r2SCAN predicts that Al2B3N5 (R3m, No. 160) (at p = 20 GPa) has a change in volume of -6.118 %.
r2SCAN gives Zn2SiO4 (zinc silicate) (I-42m, No. 121) (at p = 3 GPa) a change in volume of -2.508 %.
r2SCAN gives chalcopyrite beryllium silicon nitride (I-42d, No. 122) (at p = 2.5 GPa) a change in volume of -1.033 %.
r2SCAN gives GaBAs2 (R3m, No. 160) (at p = 5 GPa) a change in volume of -4.728 %.